W3B2 in P4/mbm, P substituting for B, 1 in 12 by HSE => energy of substitution 1.7 eV
galena (lead(II) sulfide) in Fm-3m, cubic, substitutional Ag on the Pb site (Ag<sub>Pb</sub>), 1 out of 16 by rVV10 (remark: doubtful) => energy of substitution 1.5 eV
A15 Mo<sub>3</sub>Pt, substitutional Ag on the Pt site (Ag<sub>Pt</sub>), 1 out of 8 by LDA (remark: doubtful: it includes the strain energy of another functional's geometry) => energy of substitution 1.8 eV
ordered Mg<sub>7</sub>In<sub>0.5</sub>Ga<sub>0.5</sub> in P4/mmm, tetragonal, substitutional Li on the Ga site (Li<sub>Ga</sub>), 1 out of 4 by GGA-PBEsol => energy of substitution 0.3 eV
Sn2Si2Ge3 in Cm, Ga substituting for Sn (site 2 of 4), 1 in 12 by mBEEF (remark: doubtful: it includes the strain energy of another functional's geometry) => energy of substitution -0.2 eV
h-yttrium indium oxide, substitutional Au on the In site (Au<sub>In</sub>), 1 out of 6 by GGA-PBEsol => energy of substitution 4.4 eV
InGa<sub>2</sub>Al<sub>3</sub>As<sub>6</sub> in R3, rhombohedral, substitutional P on the As site (P<sub>As</sub>) (site 2 of 4), 1 out of 24 by r²SCAN => energy of substitution -0.2 eV
B2 PdAl, substitutional Au on the Pd site (Au<sub>Pd</sub>), 1 out of 16 by MS0 (remark: doubtful: it includes the strain energy of another functional's geometry) => energy of substitution 0.9 eV
Fr2CdTe2 in Ibam, Cu substituting for Cd, 1 in 6 by r²SCAN => energy of substitution 1.8 eV
rock-salt InAs in Fm-3m, Bi substituting for As, 1 in 16 by r²SCAN => energy of substitution 0.6 eV
CoPt<sub>6</sub>In in Pmmm, orthorhombic, substitutional Pd on the Co site (Pd<sub>Co</sub>), 1 out of 4 by BEEF-vdW (remark: doubtful: it includes the strain energy of another functional's geometry) => energy of substitution 0.2 eV
Cu<sub>2</sub>ZnAl<sub>2</sub> in P2/c, monoclinic, substitutional Mg on the Zn site (Mg<sub>Zn</sub>), 1 out of 6 by r²SCAN => energy of substitution 0.2 eV
LaRhGa in P4/nmm, tetragonal, substitutional Zn on the Ga site (Zn<sub>Ga</sub>), 1 out of 8 by r²SCAN => energy of substitution 0.8 eV
Pd<sub>2</sub>AuBi in Fm-3m, cubic, substitutional Pb on the Bi site (Pb<sub>Bi</sub>), 1 out of 8 by r²SCAN (remark: doubtful) => energy of substitution -0.3 eV
MgCdZn2S4 in I-42m, Hg substituting for Zn, 1 in 8 by HSE (remark: doubtful: it includes the strain energy of another functional's geometry) => energy of substitution 1.5 eV
In4Ga2PAs5 in Pmm2, Ge substituting for As (site 3 of 5), 1 in 10 by PET-MAD-S 1.6+D3(BJ) (machine-learned potential) => energy of substitution 1.4 eV
3R-molybdenum disulphide, substitutional Sb on the S site (Sb<sub>S</sub>) (site 2 of 2), 1 out of 32 by r²SCAN+D3(BJ)-ATM => energy of substitution 2.6 eV
CaTi<sub>2</sub>O<sub>4</sub> in Cmcm, orthorhombic, substitutional Pb on the Ti site (Pb<sub>Ti</sub>), 1 out of 12 by LDA (remark: doubtful: it includes the strain energy of another functional's geometry) => energy of substitution 6.2 eV
Pb4CdSe2Te3 in Cm, I substituting for Se (next to 3 Cd and 3 Pb), 1 in 6 by HSE => energy of substitution 0.6 eV
wurtz-stannite Ag<sub>2</sub>ZnSiS<sub>4</sub>, substitutional Ga on the Si site (Ga<sub>Si</sub>), 1 out of 4 by r²SCAN => energy of substitution 0.7 eV
L12-ordered Fe<sub>3</sub>Pt, substitutional Ti on the Fe site (Ti<sub>Fe</sub>), 1 out of 24 by MACE-MPA-0 (machine-learned potential) => energy of substitution -1.4 eV
Na<sub>2</sub>TeO<sub>3</sub> (sodium tellurite) in P2<sub>1</sub>/c, monoclinic, substitutional Se on the O site (Se<sub>O</sub>) (site 3 of 3), 1 out of 24 by SevenNet-l3i5 (machine-learned potential) => energy of substitution 2.8 eV
HfMoN in P3m1, trigonal, substitutional P on the N site (P<sub>N</sub>), 1 out of 9 by SCAN (remark: doubtful: it includes the strain energy of another functional's geometry) => energy of substitution 1.2 eV
LN-type zinc metatitanate, substitutional Pb on the Ti site (Pb<sub>Ti</sub>), 1 out of 8 by SevenNet-0 (machine-learned potential) => energy of substitution 7.1 eV